We ran r²SCAN+rVV10 on orthorhombic YAlSe₃ (Cmc2₁) and found that its exfoliation energy is 14.6 meV/Å², its exfoliation energy is 39 meV/atom, its layer ionisation energy is 6.67 eV, its layer electron affinity is 4.35 eV and its layer thickness between outermost nuclei is 7.85 Å.